First-principles data

PET-OMAD-S (machine-learned potential) run on tetragonal AsBaPRu₂ (space group I4mm) finished: formation energy = -0.82 eV/atom